Computed values

Rb₂Ga₂SiGe [P-6m2] ((0001)-plane biaxial strain: +3%) was studied in r²SCAN, where its strain energy equals 19.34 meV per atom and its average in-plane stress (σ_xx + σ_yy)/2 (tensile > 0) equals 3.250 GPa.
CaPtSiGe₂ [I4mm] (+2.4% (110) biaxial strain, out-of-plane dimension fixed) was studied in PET-OMat-S (machine-learned potential), where its strain energy equals 12.90 meV per atom and its average in-plane stress (σ_xx + σ_yy)/2 (tensile > 0) equals 4.126 GPa.
TeSe₂ [R-3m] (uniaxial strain ε = +1.5% along [1-100]) was studied in DFT-LDA, where its strain energy equals 1.045 meV per atom and its uniaxial stress (+ tensile, − compressive) equals 0.992 GPa.
Within SevenNet-0 (machine-learned potential), VFeCoGa [F-43m] ((001)-plane biaxial strain: -0.8%) is found to have a strain energy of 0.577 meV per atom and an average in-plane stress (σ_xx + σ_yy)/2 (tensile > 0) of -0.956 GPa.
Within TM, wurtzite GaN [P63mc] (-2% biaxial strain in the (10-10) plane) is found to have a strain energy of 12.84 meV per atom and an average in-plane stress (σ_xx + σ_yy)/2 (tensile > 0) of -8.438 GPa.
Nb2V3Al [R-3m] (-2.4% biaxial strain in the (11-20) plane) was studied in PET-OMAD-S (machine-learned potential), where its strain energy equals 12.21 meV per atom and its average in-plane stress (σ_xx + σ_yy)/2 (tensile > 0) equals -5.685 GPa.
Within PET-OMAD-S (machine-learned potential), BeAg₂GeTe₃Se [P1] ((001)-plane biaxial strain: +3%) is found to have a strain energy of 7.241 meV per atom and an average in-plane stress (σ_xx + σ_yy)/2 (tensile > 0) of 1.412 GPa.
Within r²SCAN, TiAg₃ [P6₃/mmc] ((0001)-plane biaxial strain: +2%) (remark: doubtful) is found to have a strain energy of 8.113 meV per atom and an average in-plane stress (σ_xx + σ_yy)/2 (tensile > 0) of 3.345 GPa.
monoclinic NiP₂ (+3% (010) biaxial strain, out-of-plane dimension fixed) was studied in GGA-PBEsol, where its strain energy equals 22.18 meV per atom and its average in-plane stress (σ_xx + σ_yy)/2 (tensile > 0) equals 7.916 GPa.
B₃NP₂ [Imm2] (uniaxial strain ε = -3% along [010]) was studied in GFN1-xTB (tight binding), where its strain energy equals 13.43 meV per atom and its uniaxial stress (+ tensile, − compressive) equals -15.11 GPa.
Within WC, wurtzite MgTe [P63mc] (-1.5% biaxial strain in the (0001) plane) is found to have a strain energy of 2.984 meV per atom and an average in-plane stress (σ_xx + σ_yy)/2 (tensile > 0) of -0.897 GPa.
BeZn₂STe₂ [P6₃mc] ((11-20)-plane biaxial strain: -3%) was studied in GGA-PBEsol, where its strain energy equals 15.69 meV per atom and its average in-plane stress (σ_xx + σ_yy)/2 (tensile > 0) equals -3.586 GPa.
ordered Cd₀.₆Hg₀.₄Se [R3m] ((10-10)-plane biaxial strain: +0.5%) was studied in Stillinger-Weber (force field), where its strain energy equals 0.417 meV per atom and its average in-plane stress (σ_xx + σ_yy)/2 (tensile > 0) equals 0.474 GPa.
Within GGA-PBEsol, Ta₃Nb₃As₃Sb₂P [C2] ((001)-plane biaxial strain: -0.75%) is found to have a strain energy of 2.533 meV per atom and an average in-plane stress (σ_xx + σ_yy)/2 (tensile > 0) of -3.050 GPa.
Within r2SCAN+rVV10+SOC, Na₂PbGeSe₄ [Cm] ((010)-plane biaxial strain: +2.25%) is found to have a strain energy of 1.947 meV per atom and an average in-plane stress (σ_xx + σ_yy)/2 (tensile > 0) of 0.557 GPa.
Sr₄Ti₃O₁₀ [I4/mmm] ((001)-plane biaxial strain: +1%) was studied in GGA-PBEsol, where its strain energy equals 2.485 meV per atom and its average in-plane stress (σ_xx + σ_yy)/2 (tensile > 0) equals 3.133 GPa.
Pb₂SnSe₂Te [P-3m1] ((10-10)-plane biaxial strain: +4.5%) was studied in r²SCAN, where its strain energy equals 28.68 meV per atom and its average in-plane stress (σ_xx + σ_yy)/2 (tensile > 0) equals 3.209 GPa.
Mg2SSe [R-3m] (+1% biaxial strain in the (0001) plane, other dimensions held) was studied in r²SCAN, where its strain energy equals 2.035 meV per atom and its average in-plane stress (σ_xx + σ_yy)/2 (tensile > 0) equals 1.755 GPa.
Ga₃AlAsSb₃ [P3m1] (-3% strain along [11-20], no Poisson relaxation) was studied in HSE, where its strain energy equals 8.690 meV per atom and its uniaxial stress (+ tensile, − compressive) equals -3.476 GPa.
ilmenite-type ZnTiO₃ ((0001)-plane biaxial strain: -1.2%) was studied in GGA-PBEsol, where its strain energy equals 3.794 meV per atom and its average in-plane stress (σ_xx + σ_yy)/2 (tensile > 0) equals -5.003 GPa.
Within PBEsol+D3(BJ), CNH6F [R3m] (+1.5% biaxial strain in the (0001) plane) is found to have a strain energy of 0.548 meV per atom and an average in-plane stress (σ_xx + σ_yy)/2 (tensile > 0) of 0.729 GPa.
B20 RuGe [P2₁3] (uniaxial strain ε = -1% along [001]) was studied in PET-OMat-S (machine-learned potential), where its strain energy equals 0.541 meV per atom and its uniaxial stress (+ tensile, − compressive) equals -1.261 GPa.
LuSc3S4F4 [I4mm] (+0.75% biaxial strain in the (110) plane) was studied in SevenNet-0+D3(BJ) (machine-learned potential), where its strain energy equals 0.814 meV per atom and its average in-plane stress (σ_xx + σ_yy)/2 (tensile > 0) equals 1.217 GPa.
GeSi₂ [I4₁/amd] (uniaxial strain ε = +1% along [100]) was studied in Tersoff (force field), where its strain energy equals 0.934 meV per atom and its uniaxial stress (+ tensile, − compressive) equals 1.448 GPa.